First-principles data

formula	space group	case	theory	result
1T-hafnium disulfide	-	-	r2SCAN+D4	lattice thermal conductivity κ_a at 300 K from r2SCAN BTE calculations 18.57 W m⁻¹ K⁻¹; κ_lat,b (300 K, BTE, r2SCAN) 18.57 W m⁻¹ K⁻¹; κ_L along c at 300 K (r2SCAN-BTE) 1.97 W m⁻¹ K⁻¹; τ_4ph⁻¹/τ_tot⁻¹ for heat-carrying modes (r2SCAN-BTE, T = 300 K) 7.1 %; Λ at κ_cum/κ_L = 0.5 (r2SCAN phonon BTE, 300 K) 84.0 nm; average LTC at 300 K excluding isotope scattering, from r2SCAN Boltzmann transport calculations 13.12 W m⁻¹ K⁻¹
orthorhombic La5Bi4Se	#71	(105)-oriented surface	r²SCAN	work function Φ 3.31 eV
tetragonal AgHg2GaSe4	#121	-	r²SCAN	V/N 27.2 Å^3/atom
rhombohedral CuGePS	#160	temperature: 600, bands: hse06, doping: 19	Boltzmann transport in two models of scattering (r2SCAN's bands fitted to HSE06's, with spin-orbit coupling)	two-signed thermopower at 600 K -191 uV/K